Computed values

| formula | case | functional | remark | result |
|---|---|---|---|---|
| Ta-site Rh in amorphous Ta36Si14N50 | averaged over sites | PBEsol on r2SCAN geometries | not checked against measurements; a learned potential made the glass; only 1 site gave a value; sites were chosen for an easy hop of the host's atom | barrier to hop into a neighbouring Ta vacancy 1.29 eV |
| Pt on Ta's site in amorphous Ta4N5 | mean over sites | RPBE on r2SCAN geometries | not checked against measurements; a learned potential made the glass; other atoms move most in some hops; some hops don't start from their lowest state; sites were chosen for an easy hop of the host's atom | barrier to hop into a neighbouring Ta vacancy 1.17 eV |
| Sb on Ta's site in amorphous Ta2N | mean over sites | r²SCAN | not checked against measurements; a learned potential made the glass; only 1 site gave a value; sites were chosen for an easy hop of the host's atom | barrier to hop into a neighbouring Ta vacancy 1.88 eV |
| Ta-site Zn in amorphous TaC | averaged over sites | r²SCAN | not checked against measurements; a learned potential made the glass; only 1 site gave a value; sites were chosen for an easy hop of the host's atom | barrier to hop into a neighbouring Ta vacancy 1.08 eV |
| Ta-site Ge in amorphous Ru50Ta50 | averaged over sites | RPBE on r2SCAN geometries | not checked against measurements; a learned potential made the glass; only 2 sites gave a value; sites were chosen for an easy hop of the host's atom | barrier to hop into a neighbouring Ta vacancy 0.44 eV |
| Ta-site Ag in amorphous Ta4N | averaged over sites | RPBE on r2SCAN geometries | not checked against measurements; a learned potential made the glass; only 2 sites gave a value; sites were chosen for an easy hop of the host's atom | barrier to hop into a neighbouring Ta vacancy 0.85 eV; activation energy of the vacancy hop relative to Ta's own (barrier difference less binding) -0.26 eV |
| Ta-site Rh in amorphous TaC | averaged over sites | PBEsol on r2SCAN geometries | not checked against measurements; a learned potential made the glass; some hops don't start from their lowest state; sites were chosen for an easy hop of the host's atom | barrier to hop into a neighbouring Ta vacancy 0.67 eV |
| Au on Ta's site in amorphous TaC | mean over sites | PBEsol on r2SCAN geometries | not checked against measurements; a learned potential made the glass; some hops end in hardly any well; other atoms move most in some hops; some hops don't start from their lowest state; sites were chosen for an easy hop of the host's atom | barrier to hop into a neighbouring Ta vacancy 0.34 eV |